Computed values

Within r²SCAN, Zn$_{3}$AgY$_{4}$ (space group R$\bar{3}$m) is found to have a shear modulus of 34.3 GPa, a Young's modulus of 87.9 GPa, a Poisson ratio of 0.28, a density of 5.97 g/cm³, a hydrostatic bulk modulus of 67.0 GPa and a universal anisotropy index of 0.46.